First-principles data

Formula	Space group	Theory	Remark	Result
AlInW2O8	P-3m1	MGGAC	doubtful	hole eff. mass (directional harmonic avg.) 3.656 m0
cubic CdSrCs2Br6	Fm-3m	r2SCAN	doubtful	hole eff. mass (directional harmonic avg.) 1.468 m0
Mg2SnSiP4	I-4	PBEsol	-	hole eff. mass (directional harmonic avg.) 0.426 m0; G_VRH 29.03 GPa; Young's modulus (Voigt–Reuss–Hill average) 76.22 GPa; highest Γ-point phonon frequency of the simulation cell 461.1 cm⁻¹; energy of mixing ΔE_mix (reference states: MgSiP2 and MgSnP2, both in space group I-42d) 3.757 meV per atom; Poisson's ratio (Voigt–Reuss–Hill average) 0.313
rhombohedral BeCd4SeTe4	R3m	r2SCAN	-	hole eff. mass (directional harmonic avg.) 0.250 m0
tetragonal Al2In2AsSb3	P-4m2	LDA	-	hole eff. mass (directional harmonic avg.) 0.080 m0
KBa2O6At	R-3	optB86b-vdW	-	hole eff. mass (directional harmonic avg.) 2.273 m0
monoclinic Be2Si2Bi3Sb	C2	r2SCAN	-	hole eff. mass (directional harmonic avg.) 0.146 m0; highest Γ-point phonon frequency of the simulation cell 480.2 cm⁻¹; energy of mixing ΔE_mix (reference states: BeSiSb2 and BeSiBi2, both in space group I-42d) 0.920 meV per atom
rhombohedral BiZn3Ca3P2H3	R3	PBEsol	-	hole eff. mass (directional harmonic avg.) 0.333 m0; G_VRH 36.55 GPa; Young's modulus (Voigt–Reuss–Hill average) 90.04 GPa; elastic stiffness c11 134.4 GPa; elastic stiffness c12 47.22 GPa
trigonal Al2YSc3N6	P-3m1	vdW-DF2	-	hole eff. mass (directional harmonic avg.) 0.455 m0
rhombohedral Si3H12GaN	R3m	PBEsol+D3(BJ)	doubtful	hole eff. mass (directional harmonic avg.) 2.774 m0
H4SnNBr3	R3	r2SCAN	-	hole eff. mass (directional harmonic avg.) 0.397 m0
monoclinic BiSbSeTe2	P2/m	r2SCAN+D3(BJ)	-	hole eff. mass (directional harmonic avg.) 0.139 m0; highest Γ-point phonon frequency of the simulation cell 172.2 cm⁻¹; energy of mixing ΔE_mix (reference states: Sb2SeTe2 and Bi2SeTe2, both in space group R-3m) 2.173 meV per atom
AuBr	I41/amd	GLLB-SC	-	hole eff. mass (directional harmonic avg.) 0.650 m0
CuAlSnS4	I-4	PBEsol	-	hole eff. mass (directional harmonic avg.) 0.474 m0; G_VRH 24.65 GPa; Young's modulus (Voigt–Reuss–Hill average) 62.10 GPa; elastic stiffness c11 62.71 GPa; elastic stiffness c12 29.62 GPa
rhombohedral Pb2HgZnO6	R3	HSE06	doubtful	hole eff. mass (directional harmonic avg.) 0.939 m0
rhombohedral AlInO3	R-3	r2SCAN	-	hole eff. mass (directional harmonic avg.) 2.199 m0; G_VRH 98.62 GPa; Young's modulus (Voigt–Reuss–Hill average) 255.9 GPa; elastic stiffness c11 376.3 GPa; elastic stiffness c12 159.7 GPa
monoclinic AgKRbAs	P2_1/m	N12	-	hole eff. mass (directional harmonic avg.) 2.320 m0; highest Γ-point phonon frequency of the simulation cell 215.3 cm⁻¹
rhombohedral Zn3CaSeTe3	R3m	mBJ	-	hole eff. mass (directional harmonic avg.) 0.490 m0
trigonal Pb6S3Se2Te	P3m1	r2SCAN+rVV10	-	hole eff. mass (directional harmonic avg.) 0.439 m0
RbLi2InBrCl5	P1	PBEsol	doubtful	hole eff. mass (directional harmonic avg.) 1.844 m0
BaSn2N2	R-3m	vdW-DF2	doubtful: it relaxed to a cell whose proportions differ from the given one's by over 8%	hole eff. mass (directional harmonic avg.) 0.220 m0; G_VRH 14.29 GPa; Young's modulus (Voigt–Reuss–Hill average) 37.13 GPa; elastic stiffness c11 78.85 GPa; elastic stiffness c12 46.36 GPa
trigonal Zn5Cd3S5Se3	P3m1	r2SCAN	-	hole eff. mass (directional harmonic avg.) 0.434 m0
rhombohedral GeBi2STe3	R3m	LDA	doubtful: the gap is so narrow that the bands may be inverted	hole eff. mass (directional harmonic avg.) 0.164 m0
tetragonal Be4CsAs3	P4/mmm	SCAN+rVV10	-	hole eff. mass (directional harmonic avg.) 0.270 m0
orthorhombic Li2SiSSe2	Imm2	rev-vdW-DF2	-	hole eff. mass (directional harmonic avg.) 0.740 m0
monoclinic InAl2BNP3	Cm	mTASK	-	hole eff. mass (directional harmonic avg.) 0.300 m0
rhombohedral Sn2CdPb2S5	R-3m	r2SCAN	-	hole eff. mass (directional harmonic avg.) 0.221 m0
cubic PbIrNb	F-43m	PBEsol	doubtful	hole eff. mass (directional harmonic avg.) 0.705 m0
tetragonal Nb2ScLuO8	I-4m2	mBJ	-	hole eff. mass (directional harmonic avg.) 1.843 m0
AlB3SbAs3	Cm	r2SCAN	-	hole eff. mass (directional harmonic avg.) 0.217 m0; energy of mixing ΔE_mix (reference states: AlB3As4 and AlB3Sb4, both in space group Cm) 59.88 meV per atom
monoclinic Cd2Mg2Se3Te	Pm	SG4	-	hole eff. mass (directional harmonic avg.) 0.303 m0; G_VRH 13.11 GPa; Young's modulus (Voigt–Reuss–Hill average) 35.87 GPa; Poisson's ratio (Voigt–Reuss–Hill average) 0.369; polycrystalline longitudinal elastic wave velocity v_l 3.688 km/s
rhombohedral Zn2Be2MgS5	R3m	r2SCAN	-	hole eff. mass (directional harmonic avg.) 0.565 m0